Computed values

1. α-quartz SiO$_{2}$(10$\bar{1}$0) at 7.6 vicinal silanol groups/nm², etch step (*O)2SiF2 + HF(g) → (*O)SiF3 + *OH (HF breaking the Si-O back bond, with a neighbouring group of the surface as the proton's relay; once the site has reacted with 1 HF), simulation box with 1.31 nm² in-plane area: transition-state theory on HSE06-D3(BJ)//r²SCAN+rVV10 with a ωB97M-V cluster correction (remark: r2SCAN+rVV10 missed its lab check on barriers) log₁₀[r(1 Torr, 250 °C)/s⁻¹] for reaction from the gas phase (r per free site) -4.7, log₁₀[r(1 Torr, 600 °C)/s⁻¹] for reaction from the gas phase (r per free site) -2.1, log10 of the elementary-step rate constant in s⁻¹ from the adsorbed state at T = 25 °C -10.5, log10 of the elementary-step rate constant in s⁻¹ from the adsorbed state at T = 250 °C -1.0, log10 of the elementary-step rate constant in s⁻¹ from the adsorbed state at T = 600 °C 4.1
2. H/Si(110) at a coverage of one H on every top-layer Si atom, etch step (*Si)(*SiH)2Si(OCH3) + H2O(g) → (*Si)(*SiH)Si(OCH3)(OH) + *SiH2 (H2O breaking the Si-Si chain bond), simulation box with 1.25 nm² in-plane area: r²SCAN+rVV10 (remark: this method missed its lab check on barriers) forward barrier from the adsorbed state 2.06 eV, relative TS energy (separated reactants = 0) 1.82 eV, ΔE‡_rev 1.56 eV, overall energy barrier (largest rise from any state to a later one) 2.06 eV
3. the gas-phase abstraction Ta((CH3)3CN)(N(CH3)2)3 + CH3 → Ta((CH3)3CN)(CH3NCH2)(N(CH3)2)2 + CH4: transition-state theory with Eckart tunneling on ωB97M-V//ωB97X-D3(BJ) (remark: not checked against measurements) common logarithm of the high-pressure limiting rate coefficient in cm³ molecule⁻¹ s⁻¹ at 100 °C -17.3, common logarithm of the high-pressure limiting rate coefficient in cm³ molecule⁻¹ s⁻¹ at 200 °C -16.5, common logarithm of the high-pressure limiting rate coefficient in cm³ molecule⁻¹ s⁻¹ at 300 °C -15.9, common logarithm of the high-pressure limiting rate coefficient in cm³ molecule⁻¹ s⁻¹ at 400 °C -15.4
4. wurtzite AlN, Be$_{Al}$–V$_{N}$ complex, Cs-symmetric defect, net charge +2: PBEsol at r²SCAN's lattice average Be–N bond length (3 bonds of the defect Be, 72-site supercell, single k-point) 1.698 Å
5. amorphous In-Ga-Zn oxide (In:Ga:Zn = 2:3:1), In atom (neighbours O at 2.13, 2.16, 2.18, 2.19, 2.26 and 2.26 Å; nearest metal Zn at 2.86 Å; 2.67 Å from the defect) at interstitial H (charge +1; as a hydroxyl; nearest metals Ga at 2.6 Å, Zn at 2.6 Å, In at 2.7 Å, In at 2.7 Å and In at 2.7 Å): HSE06 ΔSCF on r²SCAN geometries (remark: not checked against measurements; a learned potential made the glass; the structure isn't a minimum in HSE06; includes a lasting rearrangement of the glass; without the cell's charged background, about 0.2 eV higher per unit of positive charge) In 3d XPS binding energy shift vs. the mean over In atoms in the defect-free film 0.03 eV
6. C [Fd$\bar{3}$m, no. 227], Sn$_{C}$–C$_{i}$ complex, charge -1, Cs symmetry, local vibrational mode: the 3rd highest of 5 found about its light atoms, mostly of atoms other than the defect's C: DFT-r2SCAN (remark: the defect has a further local mode, which wasn't calculated) fraction of the mode's kinetic energy on one C atom 1.39 Å from the defect C atom 0.43, largest single-atom fractional contribution to the kinetic energy of the mode among 4 nearby carbon atoms 0.25, fractional contribution of a nearby carbon atom to the kinetic energy of the mode (2nd highest of 4 such contributions) 0.17, fraction of the mode's kinetic energy on one C atom 1.32 Å from the defect C atom 0.06, mode kinetic energy fraction on the 3rd-largest contributor of 4 nearby C atoms 0.02, fractional contribution of a nearby carbon atom to the kinetic energy of the mode (4th highest of 4 such contributions) 0.02
7. amorphous In-Ga-Zn-O (In:Ga:Zn = 3:1:1), O atom (bonded to 3 In and 1 Zn; 3.08 Å from the defect) at an O vacancy (charge +2; the missing O was bonded to 3 In; nearest metals In at 2.2 Å, In at 2.5 Å, In at 3.1 Å, Ga at 3.5 Å and In at 3.5 Å): LAK on r²SCAN geometries (remark: such values missed their lab check; a learned potential made the glass) NQCC C_Q for ¹⁷O 1.99 MHz
8. Nb4N3 [I4/mmm], H trapped at a vacancy of N, the lowest of the inequivalent N sites, H next to 6 Nb, including the vacancy's formation, H taken from H2 gas, removed N referred to the pure element: r²SCAN+rVV10 on rescaled r²SCAN geometries (remark: not checked against measurements; a site further from the vacancy may bind it more) dissolution energy neglecting zero-point vibrations 2.09 eV, heat of solution with the ZPE correction calculated in r2SCAN 2.13 eV
9. WC [P$\bar{6}$m2, no. 187], WC-type phase, stretched in the [2$\bar{1}$$\bar{1}$3] direction under uniaxial stress conditions: DFT-r2SCAN (remark: past the first instability in r2SCAN) transverse strain along [01$\bar{1}$0] at 15% tensile strain -2.7 %, transverse strain along [01$\bar{1}$0] at 17.5% tensile strain -3.0 %, transverse strain along [01$\bar{1}$0] at 20% tensile strain -3.2 %
10. gaseous NiF(acac), name: (acetylacetonato)fluoronickel: G0W0@ωB97X-D3(BJ)//ωB97X-D3(BJ) (remark: not checked against measurements) ionisation energy of occupied level 31, counted from the highest, degenerate levels grouped 15.9 eV, ionisation energy of occupied level 32, counted from the highest, degenerate levels grouped 16.8 eV, ionisation energy of occupied level 33, counted from the highest, degenerate levels grouped 16.9 eV, ionisation energy of occupied level 34, counted from the highest, degenerate levels grouped 17.2 eV, ionisation energy of occupied level 35, counted from the highest, degenerate levels grouped 17.5 eV, ionisation energy of occupied level 36, counted from the highest, degenerate levels grouped 18.6 eV
11. gas-phase ion-pair formation e⁻ + GeCl3(hfac) → GeCl3⁺ + hfac⁻ + e⁻, hfac: hexafluoroacetylacetonato: B2GP-PLYP-D3(BJ)//ωB97X-D3(BJ) (remark: not checked against measurements) thermodynamic threshold energy at 0 K 7.47 eV
12. amorphous In-Zn oxide (In:Zn = 2:1), Zn atom (bonded to 4 O at 1.93 to 2.08 Å), defect-free, quenched sample 6: r²SCAN with semicore states (remark: such values missed their lab check; a learned potential made the glass) zinc-67 quadrupolar coupling C_Q -23.9 MHz